Simulation summary

We ran LDA on r2SCAN+rVV10 geometries on a free-standing (010) film of 6 cation layers cut from antipolar orthorhombic (Pbca) ZrO2 (indexed on a 10.1 × 5.3 × 5.1 Å cell, at +3% biaxial strain, bare) (remark: not checked against measurements; it may have no barrier to the lower form; only metastable) and found that its surface formation energy (mean of both faces, relative to the equally strained crystal) is 1.50 J/m^2, its total energy minus that of the strain-free bulk P21/c structure is 570.6 meV per cation and its magnitude of the vacuum potential step across the slab is 0.00 eV.

When an isolated slab with 8 metal-atom layers built from bulk P42/nmc HfO2 in the (112) orientation (hkl for a 3.6 × 3.6 × 5.2 Å cell, 1 O_ads (peroxo) per 36 Å² cell per side) is calculated with PBEsol on r2SCAN+rVV10 geometries (remark: not checked against measurements), the surface formation energy (mean of both faces, relative to the crystal and free O2 at 0 K) is 1.40 J/m^2, the relative energy (references: bulk monoclinic P21/c and free O2, 0 K) is 530.7 meV per cation, the bulk energy of the parent phase with respect to monoclinic P21/c bulk is 134.8 meV per cation, the peroxide formation energy per added O, referenced to the clean slab and O2 (negative = exothermic) is -0.700 eV and the magnitude of the vacuum potential step across the slab is 1.00 eV.

We ran r2SCAN on r2SCAN+rVV10 geometries on a free-standing Hf0.5Zr0.5O2 slab (parent phase: antipolar orthorhombic Pbca, orientation: (001), cation layers: 6) (Miller indices referred to a 10.0 × 5.2 × 5.1 Å cell, alternating Hf and Zr planes, under +1.5% biaxial strain, clean surfaces) (remark: not checked against measurements) and found that its surface formation energy (mean of both faces, relative to the equally strained crystal) is 1.82 J/m^2, its total energy minus that of the strain-free bulk P21/c structure is 569.4 meV per cation, its energy of the bulk counterpart under the same strain above the strain-free bulk P21/c phase is 58.2 meV per cation and its magnitude of the vacuum potential step across the slab is 0.01 eV.

When free-standing TiO2(100) (α-PbO2-type parent phase, Pbcn, No. 60, thickness of 10 cation layers) (bare slab, Miller indices for a 4.5 × 5.5 × 4.9 Å cell) is calculated with PBEsol on r2SCAN+rVV10 geometries (remark: not checked against measurements), the surface formation energy (mean of both faces) is 1.30 J/m^2 and the magnitude of the vacuum potential step across the slab is 0.00 eV.